Within B3LYP-D4/C-PCM, the intermediate in the aqueous cleavage of the Ta-N bond of TaO(OH)2-NHTaO(OH)2 (a cluster model of the oxidised surface of a nitride of Ta) by HCl (3 further explicit waters, etchant at 1 mol/L, its parts already together, a path on which the metal first binds the new group; at this point: with the bond whole and a new group other than water on the metal) is found to have a r(Ta–N_leaving) of 2.203 Å, a Ta–Cl bond distance (new bond) of 2.474 Å and a bond angle between the newly attached and departing groups of 165 °.